DFT results

HSE predicts that the (11-20) surface plane of BeS2Zn (space group #8) (thickness t = 7.2 Å) has an EA of 2.72 eV.
v2-sregTM predicts that the (11-20) surface plane of Ga3NPSb (space group #156) (thickness t = 3.7 Å) has an EA of 3.54 eV.
HSE06+D3 predicts that a two-dimensional (2D) nanosheet of P2S3 (space group #31) (4 monolayers) has an EA of 3.27 eV.
GGA-PBEsol gives the (001) surface of BaTeSe2 (space group C2/c) (10.8 Å film) an EA of 4.24 eV.